DFT results

With r2SCAN, we obtain for hexagonal V4InZnC2 (P-6m2, #187) a formation energy per atom of -0.5 eV per atom.